tetragonal NbAs (niobium monoarsenide) (space group I4₁md, no. 109), +1% (001) biaxial strain by GGA-PBEsol -> strain energy 3.511 meV/atom, ⟨σ∥⟩ (tension positive) 3.278 GPa